Computed values

## bare Si(100), with buckled dimers (p(2×2)), Cl atom (in Cl4Ta; bonded to Ta; one of 3 alike) of reacted TaCl5 (split into Cl4Ta (on Si) and Cl (on Si)), coverage 0.85 per nm²
r2SCAN ΔSCF on r2SCAN+rVV10 geometries results
remark: not checked against measurements; other products may be lower; less sure, as electrons probably drifted into a level that the hole pulls down
Cl 2p3/2 BE shift (ref. average of the inequivalent Ta-bonded Cl atoms in TaCl₅ gas): -1.83 eV
final-state (screening) part of the Cl 2p3/2 shift (relative to Cl bonded to Ta in gaseous TaCl5, the mean over its unlike such atoms): -1.98 eV

## clean (111) surface of copper, Cl atom (bonded to Si) of intact adsorbed SiH3Cl, coverage 1.14 × 10¹⁴ cm⁻²
PBEsol ΔSCF on r2SCAN+rVV10 geometries results
remark: not checked against measurements; at best metastable, as a reacted form is lower
Cl 2p3/2 core-level shift (CLS) from Cl bound to Si in gas-phase SiH₃Cl after conversion to the vacuum scale by adding the adsorbate-free surface's work function: -2.26 eV

## am-SiO₂ with a surface OH concentration of 4.1 per nm², Cl atom (in Cl2Si; bonded to Si; one of 2 alike) of the adsorbed product of the step O-H* + O-SiCl3* → (O)2SiCl2* + HCl (earlier: SiCl4 binds at O-H and loses Cl as HCl), coverage 0.69 × 10¹⁴ cm⁻²
r2SCAN ΔSCF on r2SCAN+rVV10 geometries results
remark: not checked against measurements; one small patch, and a learned potential made the glass; the surface is metastable, as it has a lower form; the product may have lower forms
Cl 2p3/2 binding energy shift relative to Cl bonded to Si in gas-phase SiCl₄: -0.56 eV
initial-state part of BE(Cl 2p3/2) − BE(2p3/2 of Si-bonded Cl in SiCl₄ gas): -0.07 eV
final-state relaxation contribution to the Cl 2p3/2 chemical shift from chlorine bonded to silicon in the free SiCl₄ molecule: -0.49 eV

## hydroxylated monoclinic ZrO2(-111), with 4.5 bridging OH per nm², Cl atom (in Cl3Hf; bonded to Hf, and to Zr of the surface; accepting an H bond from O) of the adsorbed product of the step O-H* + HfCl4 → O-HfCl3* + HCl, coverage 0.75 per nm²
r2SCAN ΔSCF on r2SCAN+rVV10 geometries results
remark: not checked against measurements; the product may have lower forms
Cl 2p3/2 binding energy shift relative to Cl bonded to Hf in gas-phase HfCl₄: -2.69 eV
initial-state part of BE(Cl 2p3/2) − BE(2p3/2 of Hf-bonded Cl in HfCl₄ gas): -1.40 eV
final-state relaxation contribution to the Cl 2p3/2 chemical shift from chlorine bonded to hafnium in the free HfCl₄ molecule: -1.29 eV

## clean (110) surface of molybdenum, Cl atom (bonded to Si) of intact adsorbed SiH2Cl2, coverage 0.89 × 10¹⁴ cm⁻²
RPBE ΔSCF on r2SCAN+rVV10 geometries results
remark: not checked against measurements; at best metastable, as a reacted form is lower
Cl 2p3/2 core-level shift (CLS) from Cl bound to Si in gas-phase SiH₂Cl₂ after conversion to the vacuum scale by adding the adsorbate-free surface's work function: -2.80 eV

## clean (111) surface of iridium, Cl atom (in Cl4Ta; bonded to Ta) of the adsorbed product of the step TaCl5 → TaCl4* + Cl*, coverage 0.98 × 10¹⁴ cm⁻²
PBEsol ΔSCF on r2SCAN+rVV10 geometries results
remark: not checked against measurements; the product may have lower forms
Cl 2p3/2 XPS chemical shift (work function of the adsorbate-free surface added) from the average of the chemically distinct Cl atoms bonded to Ta in gas-phase TaCl₅: -1.82 eV

## O-precovered Ru(0001) (0.25 ML, hcp sites, 2×2), Cl atom (bonded to Si, and to Ru of the surface) of intact adsorbed SiMe2Cl2, coverage 0.99 × 10¹⁴ cm⁻²
RPBE ΔSCF on r2SCAN+rVV10 geometries results
remark: not checked against measurements; at best metastable, as a reacted form is lower
core-level Cl 2p3/2 binding-energy shift (relative to Cl bonded to Si in gaseous SiMe2Cl2, after adding the adsorbate-free surface's work function): -1.03 eV

## bare β-Si3N4(0001), Cl atom (bonded to Si, and to Si of the surface) of intact adsorbed SiMe3Cl, coverage 0.67 per nm²
HSE06 ΔSCF on r2SCAN+rVV10 geometries results
remark: not checked against measurements; the surface is metastable, as it has a lower form; at best metastable, as a reacted form is lower
Cl 2p3/2 binding energy shift relative to Cl bonded to Si in gas-phase trimethylchlorosilane: 1.08 eV